DFT results

crystal; space group; functional; result
C12H24Br2N6S3Zn; R3; r2SCAN+rVV10 shifted to the HSE06 gap; "refractive index n (λ → ∞) 1.77; high-frequency relative permittivity 3.12; refractive index at 589 nm 1.80; optical anisotropy Δn in the long-wavelength limit 0.056; birefringence at 589 nm 0.062; Abbe number V_d 30"
C30H40S2; P-1; r2SCAN+rVV10 shifted to the HSE06 gap; "refractive index n (λ → ∞) 1.81; high-frequency relative permittivity 3.28; refractive index at 589 nm 1.88; optical anisotropy Δn in the long-wavelength limit 0.375; birefringence at 589 nm 0.476; Abbe number V_d 14"
FeCuI4; I-4; r2SCAN+U+rVV10 shifted to the HSE06 gap; "refractive index n (λ → ∞) 2.46; high-frequency relative permittivity 6.07; refractive index at 589 nm 3.52; optical anisotropy Δn in the long-wavelength limit 0.108; birefringence at 589 nm 1.385; energy at which direct absorption first reaches 1 per micrometre 1.87 eV"
RhCaSr2O6; P21/c; r2SCAN shifted to the HSE06 gap; "refractive index n (λ → ∞) 2.67; high-frequency relative permittivity 7.14; refractive index at 589 nm 2.95; optical anisotropy Δn in the long-wavelength limit 0.054; birefringence at 589 nm 0.277; energy at which direct absorption first reaches 1 per micrometre 1.55 eV"